Simulation summary

## beta-Si3N4 (space group P63/m), Si on N's site next to interstitial H, charge +1, spin 1/2, on the N site with 3 Si at a mean 1.74 Å, about Cs symmetry, nucleus: Si with 3 N at 1.72 to 1.75 Å and 1 Si at 2.19 Å, 2.19 Å from the atom with the most spin, mean of 2 alike
DD-PBE0 on HSE06 geometries results
remark: this charge is never the stable one
Voronoi atomic spin population ρ: 0.032 electrons

## diamond cubic Si (space group Fd-3m), interstitial Hf, charge 0, spin 1, about C3v symmetry, nucleus: Hf with 10 Si at 2.47 to 2.82 Å, part of the defect and with the most spin
DD-PBE0 on HSE06 geometries results
remark: the ground state is unsure; sensitive to the k-mesh
Voronoi atomic spin population ρ: 0.423 electrons

## 3C-silicon carbide, vacancy–hydrogen complex (V_Si–H_i), 3C polytype, charge -1, spin 1, about C3v symmetry, nucleus: C with 3 Si at 1.83 Å, with the most spin, mean of 3 alike
r²SCAN on HSE06 geometries results
Voronoi atomic spin population ρ: 0.518 electrons

## monoclinic hafnia, vacancy–hydrogen complex (V_O–H_i), charge -2, spin 1/2, on the O site with 4 Hf at a mean 2.20 Å, about C1 symmetry, nucleus: Hf with 7 O at 2.05 to 2.33 Å and 1 H at 2.49 Å, 5.67 Å from the atom with the most spin
hybrid DFT (HSE06) results
Voronoi atomic spin population ρ: 0.001 electrons

## quartz (silica) (space group P3221, No. 154), nitrogen–hydrogen complex (N_O–H_i), charge -1, spin 1/2, about C1 symmetry, nucleus: Si with 4 O at 1.59 to 1.62 Å, 3.85 Å from the atom with the most spin
PBEsol on HSE06 geometries results
remark: this charge is never the stable one
Voronoi atomic spin population ρ: 0.014 electrons